DFT results

Formula  Symmetry  Theory  Density of states within about 0.4 eV of the Fermi level [states/eV per atom]
Ti3AgCu4  Pmm2  DFT-PBEsol  0.806
In3Te4  R-3m  HISS  0.184